{"formula": "ligand-exchange pathway from Pt(CH3)2(CO)2 + SiCl(CH3)3 to Pt(CH3)Cl(CO)2 + Si(CH3)4 in the gas phase", "xc": "CCSD(T)//ωB97X-D3(BJ)", "remark": "not checked against measurements", "298 K reaction enthalpy [kJ/mol]": 15.1}